DFT results

Calculations on a B atom (bonded to 3 C, and to Si of the surface) of intact adsorbed BMe3 on bare C54-TiSi2(001) (coverage 0.64 per nm²) with RPBE ΔSCF on r2SCAN+rVV10 geometries (remark: its lab check passed, but had no case like this; the thin slab distorts; the surface is metastable, as it has a lower form; a bond of the surface opens) yield a B 1s BE (vs. EF, one-point calibration to experiment) of 188.77 eV.
Calculations on an O atom (bonded to 3 Ga; 2.39 Å from the defect) at an O vacancy holding one H (charge +1; as H on metal; the missing O was bonded to 2 Ga and 2 Zn; nearest metals Zn at 1.9 Å, Ga at 1.9 Å, Zn at 2.4 Å, Ga at 2.4 Å and Zn at 3.4 Å) in amorphous GaZnO_x (Ga/Zn = 2/1) with r2SCAN (remark: such values missed their lab check; a learned potential made the glass) yield a nuclear quadrupole coupling constant C_Q of ¹⁷O of 4.48 MHz and an EFG asymmetry parameter η of 0.35.
Calculations on bulk BP (F-43m) in which O substitutes for 6.25% of the P (N_O = 2.7×10²¹ cm⁻³) (periodic dopant array, charge state q = 0, cell fixed to the undoped r2SCAN lattice, local symmetry 3m, no SOC) with HSE06 on r2SCAN geometries (remark: not checked against measurements) yield a calculated mean energy of the in-gap dopant band (majority spin, VBM = 0) of 0.89 eV, a calculated minimum energy E_min of the impurity-derived majority-spin gap states (vs. VBM) of 0.74 eV, a calculated highest energy of the dopant-induced gap band in the majority spin channel with respect to the VBM of 0.96 eV, an electron occupancy of the in-gap impurity band in the majority-spin channel of 100 %, an O contribution to the majority-spin impurity band in the band gap of 7 % and a total projected weight on O's neighbors of the in-gap impurity states in the majority spin channel of 44 %.
Calculations on B substituting for Al at the As core of a 90° Shockley partial in AlAs in No. 216 (Burgers vector 1/6⟨112⟩, line along ⟨110⟩, glide plane (111), core structure: glide set, with the double-period reconstruction, one defect per 16.1 Å of line) with HSE06 on r2SCAN geometries (remark: not checked against measurements) yield a most stable charge state at the dislocation core with the Fermi level at mid-gap of 0.00 e, an equilibrium charge state q in the bulk for EF = E_VBM + Eg/2 of 0.00 e and a core-site defect level (0/-3) above bulk Ev of 1.30 eV.
With r2SCAN, we obtain for an In atom (neighbours O at 2.05, 2.11, 2.12, 2.19, 2.20 and 2.38 Å; nearest metal In at 3.07 Å) in amorphous In-Ga oxide (In:Ga = 1:2) (defect-free, quenched sample 4) (remark: not checked against measurements; a learned potential made the glass) an initial-state indium 1s core-electron binding energy minus its mean value in the film without defects of -0.43 eV.
Calculations on an ordered monolayer of the thiol C11H24OS (R-SH → RS* + ½ H2, R = 11-hydroxyundecyl) on clean gold (111) surface (coverage 4.58 molecules nm⁻², 1 per surface cell) with optB88-vdW on rev-vdW-DF2 geometries (remark: this kind of calculation missed its lab check; without the metal adatoms that real thiolates bind; such changes were mostly too negative; noisy by about 0.05 eV; without the herringbone reconstruction) yield a work function change upon coating of -1.90 eV.
Calculations on a C atom (in a molecule with no bond to the surface; bonded to 3 H and N) of intact adsorbed MeNH2 on amorphous SiO2 with 4.1 OH groups/nm² (surface coverage 0.69 nm⁻²) with PBEsol ΔSCF on r2SCAN+rVV10 geometries (remark: not checked against measurements; one small patch, and a learned potential made the glass; the surface is metastable, as it has a lower form) yield a core-level C 1s binding-energy shift (relative to C bonded to 3 H and N in gaseous MeNH2) of 0.07 eV.
Calculations on beryllium at the germanium position in alpha-quartz GeO2 with HSE06 yield a lowest stable net charge of -2 e.
With r2SCAN+rVV10, we obtain for the reaction HBr(g) → HBr(surface, split or whole) on SrTiO3(001) (tetragonal, SrO-terminated), bare before adsorption of 7.4 HBr per nm² (surface area of 1.21 nm² per cell) (remark: not checked against measurements; a rebuilt layer, which a real surface needn't reach) an average reaction energy from zero to this coverage of -2.04 eV and a mean energy change of the reaction on going from 5.0 nm⁻² to this coverage of -1.54 eV.
With HSE06 ΔSCF on r2SCAN+rVV10 geometries, we obtain for a surface Hf atom (bonded to 6 O, and to Cl of the adsorbate; 1.6 Å below the adsorbate-free surface's top heavy atom; one of 2 alike) beside intact adsorbed AlMeCl2 on hydroxylated monoclinic HfO2(-111), with 2.3 terminal OH and 2.3 bridging OH per nm² (coverage 0.76 per nm²) (remark: its lab check passed, but had no case like this; its calibration, in a metal, may not carry over; a bond of the surface opens; less sure for a transition metal in a compound) a Hf 4f7/2 binding energy (referenced to the vacuum level of the adsorbate-free surface, calibrated to one measured line) of 21.49 eV.
With r2SCAN, we obtain for an O vacancy near the interface of amorphous La2O3 on amorphous HfO2 (4.9 Å into the amorphous La2O3 from interface 1, at a site bonded to 4 La, Fermi level at the VBM of amorphous La2O3, against O2 molecules) (remark: one site in one model; not converged with the cell's size; not checked against measurements) an E_f (q = +1) of 2.87 eV.
With DD-PBE0 on HSE06 geometries, we obtain for hafnium at the aluminum position neighboring an aluminum vacancy defect in theta-Al2O3 in No. 12 (charge -1, spin 1/2, on the Al site with 4 O at a mean 1.77 Å and the Al site with 6 O at a mean 1.93 Å, about Cs symmetry, nucleus: O with 4 Al at 1.80 to 2.07 Å, 2.62 Å from the atom with the most spin, mean of 2 alike) an isotropic ¹⁷O hyperfine constant A_iso of -7.60 MHz, a ¹⁷O anisotropic hfi parameter (A∥ − a)/2 of -5.26 MHz, a quadrupolar coupling constant χ of oxygen-17 of -0.98 MHz and a site spin magnetisation (Voronoi-cell integration) of 0.027 electrons.
With r2SCAN-D4/SMD//B3LYP-D4 with 12 explicit outer waters, we obtain for the ligand exchange [RuO(OH)4] + C2H2O4 → [RuO2(C2O4)(H2O)] + 2 H2O in water (ligand, in any protonation state: oxalate) (remark: not checked against measurements, and ωB97M-V/SMD's mean absolute error on binding constants is 2.5 log units; a structure keeps a stray imaginary mode) a log K at 25 °C of 2.2.
Calculations on an extra Na atom in amorphous Ta4N5 (relaxed from the largest voids, mean over sites) with r2SCAN (remark: this method missed its lab check; a learned potential made the glass; the glass settled further at some sites; an estimate, as the glass settled further at some sites; single hops understate the barrier to diffusion) yield a saddle-point energy of the lowest-barrier hop relative to bulk Na of 2.21 eV.
With r2SCAN, we obtain for substitutional B on an Si site at the coincidence interface between tetragonal MoSi2(110) and Ti(0001) (on the Si site 3.5 Å from the interface, 1 solute atom per 0.71 nm², 4:9 surface cell match, 0.1° rotation, Ti strained by 2.8% and 2.5%) (remark: not checked against measurements; an idealized interface, with no sites tried inside the Ti; a lower structure may exist; a lower, rearranged form isn't counted) a solute binding energy relative to a substitutional site in bulk MoSi2, negative if bound of -0.20 eV.
With r2SCAN, we obtain for a substitutional indium dopant neighboring an iron interstitial defect in c-Si (overall spin moment 4 μB when the defect charge is +1, 3 μB when it is 0) (remark: one charge would lose its carrier to a band; such barriers missed their lab check, and real ones can be far lower) a height of the crossing point above the initial-state minimum in the configuration coordinate diagram, hole capture at q = 0 of 0.07 eV.
With ωB97M-V//r2SCAN+rVV10, we obtain for BCl3 adsorbed on hydroxylated monoclinic ZrO2(-111), with 2.3 terminal OH, 2.3 bridging OH and 2.3 H2O per nm² (molecular adsorption, coverage 0.75 nm⁻²) (remark: not checked against measurements; a bond of the surface opens) an E_slab+ads − E_slab − E_ads,free of -2.24 eV.
With LAK on r2SCAN geometries, we obtain for the P63mc phase of AlN incorporating 1.3×10²¹ C atoms per cm³ in place of 2.78% of its Al atoms (q = 0 dopants in a periodic supercell, undoped-host r2SCAN lattice parameters, site symmetry Cs, scalar-relativistic) (remark: not checked against measurements) a calculated average energy of the lowest minority-spin dopant band in the gap above the VB edge of 1.00 eV, a calculated EIB,bottom − EV for the lowest minority-spin impurity band in the gap of 0.92 eV, a calculated EIB,top − E_VBM for the lowest minority-spin in-gap impurity band of 1.06 eV, an electron occupation of the lowest spin-down (minority) impurity band in the gap of 100 %, a C site-projected fraction of the lowest minority-channel impurity band in the gap of 0.0 % and a share of the lowest minority-spin intragap impurity band carried by the host atoms adjacent to the C dopant of 71 %.
Calculations on F_O in low-density a-InGaZnO4 (5.24 g/cm³) (O site originally coordinated by two Zn at 1.99 and 2.00 Å and two In at 2.05 and 2.16 Å) with DD-PBE0 (remark: a learned potential made the glass; not checked against measurements; one site in one model; one of its charges may have a lower form; the ion has left its site, so it's more like an interstitial near a neutral vacancy; includes a lasting rearrangement of the glass) yield a (1-/1+) charge transition level below the CBM of 0.07 eV.
With rev-vdW-DF2, we obtain for the band of the antisymmetric Si-F stretch of F bonded to Si (the lower in wavenumber of 2 such; one mode per cell) at the reacting site before the step F* + SiF3* → SiF4 (earlier: SiF4 dissociates at its bond to F) on pristine Ir(111) (in-plane cell area of 1.0 nm²) (remark: not checked against measurements) an IR band intensity per simulation cell (electric field along the surface normal) of 9.9 km/mol.
Calculations on a primary knock-on sulfur atom in MoS2 (2H polytype (3 Mo neighbours), 150-atom box at 0 K on the r2SCAN+rVV10 lattice, knock-on velocity parallel to [-0.18 -0.82 1 0.12], 50° from head-on at a bonded neighbour, clearing the Mo atom 3.9 Å ahead by 0.8 Å, single 24.8 eV knock-on run) with r2SCAN molecular dynamics yield a potential energy relative to the perfect crystal at 38.94 fs of 10.95 eV, a potential energy relative to the perfect crystal at 59.2 fs of 16.98 eV, a potential energy relative to the perfect crystal at 89.38 fs of 20.60 eV, a potential energy relative to the perfect crystal at 132.53 fs of 17.67 eV, a potential energy relative to the perfect crystal at 197.31 fs of 16.59 eV and a potential energy relative to the perfect crystal at 299.04 fs of 15.88 eV.
With r2SCAN, we obtain for O-vacancy defect near the interface of an amorphous HfO2 film on amorphous SiO2 (model #2) (5.3 Å into the amorphous SiO2 from interface 1, total charge 0, reaction: Si-Si + HF → Si-F + H-Si) (remark: one path at one site in one model; only H's modes are counted; not checked against measurements) a ΔZPE of the forward barrier for H of -0.117 eV, a zero-point vibrational energy (ZPVE) correction to the forward barrier height, deuterium case of -0.083 eV, a zero-point contribution to the barrier of the back reaction with hydrogen of -0.072 eV, a ZPE(transition state) − ZPE(final state) for deuterium of -0.051 eV, a ΔE_ZPE (reaction, H) of -0.045 eV and a ΔZPE of reaction for D of -0.032 eV.
With r2SCAN, we obtain for ferroelectric orthorhombic (Pca2_1) ZrO2 with 1.56% uncompensated oxygen vacancies (per O site) ((111) film, +2% biaxial strain, Zr32O63 supercell, uniform switching with O crossing the cation planes via Pbcm) (remark: not checked against measurements) an activation barrier for ferroelectric switching of 156.6 meV per formula unit, an energy of the switched state relative to the initial state, with the dopant sites unchanged of -0.4 meV per formula unit and a spontaneous polarisation along c, taken as half the switched charge of 71.8 μC cm⁻².
Calculations on germanium at the phosphorus position in zinc-blende GaP in No. 216 (charge 0, spin 1/2, about C1 symmetry, nucleus: Ga with 3 P at 2.34 to 2.36 Å and 1 Ge at 2.52 Å, 2.52 Å from the atom with the most spin) with r2SCAN on HSE06 geometries (remark: sensitive to the k-mesh) yield a site spin magnetisation (Voronoi-cell integration) of 0.109 electrons.